Calculated properties

Calculations on CsPH2 (space group P21/m) with derived from G0W0 with the Bethe-Salpeter equation (from r²SCAN) yield a computed absolute deviation of the optical gap from 3.1 eV of 0.01 eV. Calculations on CdSnSeCl2 (space group Cmcm) with derived from G0W0 with the Bethe-Salpeter equation (from r²SCAN) yield a computed absolute deviation of the optical gap from 3.1 eV of 0.28 eV.